{"formula": "O_i near the SiO2/GaN(1-100) interface", "case": "5.4 Å into the GaN from interface 1, bonded to 4 Ga at charge +2, bonded to 1 Ga + 1 N at charge 0", "xc": "TASK", "remark": "one site in one model; shallow levels aren't counted; includes a wider rearrangement of the stack; the defect moves or rebonds away from this site", "lowest-energy charge state with the Fermi level at the GaN valence band edge [e]": 2, "stable defect charge state at EF = EC of GaN [e]": 0.00}
{"formula": "substitutional Mg on the Ga site near the interface of Al2O3 on GaN(0001)", "case": "d = 6.2 Å into GaN, interface 1: Ga-polar GaN(0001)/Al2O3", "xc": "HSE06", "remark": "one site in one model; shallow levels aren't counted", "lowest-energy charge state with the Fermi level at the GaN valence band edge [e]": 0.00, "stable defect charge state at EF = EC of GaN [e]": -1}
{"formula": "C on N's site near the interface of pseudomorphic Al0.25Ga0.75N on GaN(0001)", "case": "4.2 Å into the GaN from interface 1, the Ga face, (0001), of GaN against Al0.25Ga0.75N", "xc": "TASK", "remark": "one site in one model; shallow levels aren't counted", "lowest-energy charge state with the Fermi level at the GaN valence band edge [e]": 0.00, "stable defect charge state at EF = EC of GaN [e]": -1}